Calculated properties

| crystal | space group | method | highest phonon energy [meV] |
|---|---|---|---|
| ScZr2Ru4Ga | R-3m, No. 166 | r²SCAN | 37 |